DFT results

Fe2Rh4Ir3 in C2/m / r2SCAN meta-GGA / theoretical band gap: 0.00 eV
LaPt2Ga in No. 194 / r2SCAN meta-GGA / bandgap calculated with spin–orbit coupling (SOC): 0.00 eV
C13H16Cl3NO7 in No. 2 / r²SCAN+rVV10 / energy above the ground-state hull: 245 meV per atom / cohesion energy: 4.61 eV atom⁻¹ / crystallographic density Dx: 1.68 g/cm³
IrPdIn2 in No. 123 / r2SCAN meta-GGA / σ_abs/V for a small spherical nanoparticle in water at λ = 400–700 nm: 21 μm²/μm³ / σ_abs/V for a small spherical nanoparticle in water at λ = 700–1350 nm: 7.7 μm²/μm³